Simulation summary

- α-cristobalite SiO2(101) with 4.9 single silanols per nm², recoil ejection of OH from the surface, kick along the outward normal to the group OH as a whole, which has 1 O-Si bond to the surface and whose O lies 0.18 Å below the highest atom, 1.63 nm² cell at 0 K, one trajectory after a recoil of 7.357 eV: r2SCAN molecular dynamics potential energy change at 6.15 fs 1.74 eV, potential energy change at 13.55 fs 3.72 eV, potential energy change at 22.46 fs 5.09 eV, potential energy change at 35.96 fs 5.78 eV, potential energy change at 50.96 fs 6.25 eV, potential energy change at 70.46 fs 6.54 eV
- clean Pt(111), one impact of a neutral 6.8 eV Xe atom, incident at 30° from the normal, on a line that passes 0.61 Å from Pt at the top and 0.42 Å from Pt 2.3 Å below the top, slab at 0 K, depths below the host's highest atom, negative above it: r2SCAN molecular dynamics (remark: one trajectory, not a mean) potential energy change at 346.2 fs 1.78 eV
- chlorinated monoclinic HfO2(-111), with 2.3 terminal Cl and 6.9 bridging Cl per nm², one impact of a neutral 25 eV Ar atom, incident along the normal, aimed at a point 0.1 Å from the highest atom, which is Cl, on a line that passes 0.07 Å from Cl 2.1 Å above the top and 0.70 Å from Hf 0.2 Å below the top, slab at 0 K, depths below the host's highest atom, negative above it: r2SCAN molecular dynamics (remark: one trajectory, not a mean) potential energy change at 78.6 fs 13.86 eV, potential energy change at 115.4 fs 14.09 eV, potential energy change at 154.4 fs 13.17 eV, potential energy change at 193.4 fs 14.21 eV, potential energy change at 235.4 fs 11.94 eV, potential energy change at 319.4 fs 10.69 eV
- F-Si(100)(2×1) with one Si-F bond on each dimer atom, one impact of a neutral 5 eV H atom, incident along the normal, on a line that passes 1.31 Å from Si 2.5 Å below the top and 0.63 Å from Si 3.9 Å below the top, slab at 0 K, depths below the host's highest atom, negative above it: r2SCAN molecular dynamics (remark: one trajectory, not a mean) potential energy change at 86.8 fs 0.65 eV
- initially bare Cu(111), then modified (added Br: 1.5 per nm²), recoil ejection of Br from the surface, kick along the outward normal to the Br atom, which has 3 Br-Cu bonds to the surface and is outermost, 0.66 nm² cell at 0 K, one trajectory after a recoil of 3.488 eV: r2SCAN molecular dynamics potential energy change at 21.04 fs 0.62 eV, potential energy change at 39.23 fs 1.31 eV, potential energy change at 65.46 fs 2.06 eV, potential energy change at 92.57 fs 2.53 eV, potential energy change at 134.42 fs 2.76 eV
- bare Ge(100), with buckled dimers (p(2×2)), one impact of a neutral 25 eV Ar atom, incident along the normal, on a line that passes 0.78 Å from Ge 3.0 Å below the top and 1.28 Å from Ge 4.4 Å below the top, slab at 0 K, depths below the host's highest atom, negative above it: r2SCAN molecular dynamics (remark: one trajectory, not a mean) potential energy change at 204.5 fs 13.78 eV
- clean W(110), one impact of a neutral 25 eV F atom, incident along the normal, aimed at a point 0.1 Å from the highest W atom, on a line that passes 0.10 Å from W at the top and 1.48 Å from W 2.1 Å below the top, slab at 0 K, depths below the host's highest atom, negative above it: r2SCAN molecular dynamics (remark: the pseudopotentials make the closest collision's repulsion too high; one trajectory, not a mean) potential energy change at 23.2 fs -2.32 eV, potential energy change at 63.8 fs 4.27 eV, potential energy change at 147.8 fs 4.21 eV
- (0001) facet of a graphite crystal, one impact of a neutral 5 eV Ar atom, incident at 60° from the normal, on a line that passes 1.38 Å from C at the top and 1.31 Å from C at the top, slab at 0 K, depths below the host's highest atom, negative above it: r2SCAN molecular dynamics (remark: the total energy wasn't well conserved; one trajectory, not a mean) potential energy change at 88.4 fs 0.88 eV, potential energy change at 119.6 fs 0.64 eV, potential energy change at 135.2 fs 0.68 eV, potential energy change at 150.7 fs 0.59 eV, potential energy change at 181.9 fs 0.24 eV, potential energy change at 223.5 fs 0.13 eV
- clean Mo(110), one impact of a neutral 25 eV Cl atom, incident along the normal, on a line that passes 0.87 Å from Mo at the top and 0.84 Å from Mo 2.1 Å below the top, slab at 0 K, depths below the host's highest atom, negative above it: r2SCAN molecular dynamics (remark: one trajectory, not a mean) potential energy change at 0.7 fs -2.13 eV, potential energy change at 5.9 fs -3.19 eV, potential energy change at 10.9 fs -3.83 eV, potential energy change at 16.1 fs 1.45 eV, potential energy change at 20.6 fs 11.38 eV, potential energy change at 24.3 fs 5.34 eV